| Compound | System | Method | Smallest bond length between C of the adsorbate and Ir of the surface [Å] | Smallest bond length between O of the adsorbate and Ir of the surface [Å] | Longest C–C bond in the adsorbed species [Å] | Maximum Ir–O bond distance in the adsorbate [Å] | Maximum C–O bond distance in the adsorbate [Å] |
|---|---|---|---|---|---|---|---|
| Ir(acac)3(ads) on Ir(111) at a precoverage of 5.0 O nm⁻² | 1.61 nm² cell, acac: acetylacetonate | rev-vdW-DF2 | 2.13 | 2.15 | 1.52 | 2.03 | 1.45 |